a-InGaZnO4, O atom (bonded to 1 In and 3 Zn; 2.96 Å from the defect) at an O vacancy holding one H (charge -1; as H on metal; the missing O was bonded to 3 In; nearest metals In at 1.7 Å, In at 1.8 Å, In at 2.2 Å, Zn at 3.1 Å and In at 3.2 Å)
functional: HSE06 on r2SCAN geometries
remark: such values missed their lab check; a learned potential made the glass; it may ionize in a larger cell; metals trap two of the electrons, and in HSE06 such forms are almost never as stable as charge +1
quadrupole coupling C_Q of ¹⁷O: 1.82 MHz

Al (aluminium) [#225], Cl adatom on the (111) surface, step-bound Cl* with 1 Al of the edge row in its first shell, 1 Cl* per 8.5 Å of close-packed B step (triangular microfacet), unreconstructed vicinal (332), 13.1 Å terraces
functional: DFT (PBEsol)
height above the unrelaxed step edge: 1.83 Å
offset from the unrelaxed step edge towards the lower terrace: 1.07 Å
shortest Cl-Al distance: 2.15 Å

aqueous cleavage of the Si-O bond of Si(C(CH3)3)(OH)2-OSiH3 (a cluster model of a low-k film or a silane's monolayer) by H3PO4, 3 additional explicit H₂O, etchant at 1 mol L⁻¹, associative reaction path
functional: r2SCAN-D4/SMD//B3LYP-D4
remark: this method missed its lab check
Gibbs energy of the product complex relative to the separated reactants (25 °C): 18.6 kJ/mol

zircon (ZrSiO4), V_Si, overall spin moment 1 μB when the defect charge is -1, 0 μB when it is -2, metastable arrangement when it is -2
functional: DD-r2SCAN
remark: one charge is never the lowest (negative U); such values missed their lab check
vertical emission energy if radiative (electron capture at charge -1): 1.38 eV
vertical photoionization energy (electron release from charge -2): 5.52 eV
vertical emission energy if radiative (hole capture at charge -2): 2.16 eV
vertical photoionization energy (hole release from charge -1): 6.30 eV